Calculated properties

α-cristobalite SiO2(101) with 4.9 single silanols per nm², band of the O-H stretch of weakly hydrogen-bonded OH bonded to Si (the higher in wavenumber of 2 such; 2 modes per cell) at the reacting site before the step O-HfCl3* + O → O-HfOCl2* + Cl (earlier: HfCl4 binds at O-H and loses Cl as HCl), 1.6 nm² cell by r²SCAN+rVV10 (remark: such values missed their lab check in r2SCAN+rVV10) → minimum harmonic wavenumber among the band's modes 3776 cm^-1, harmonic wavenumber of the highest mode in the band 3783 cm^-1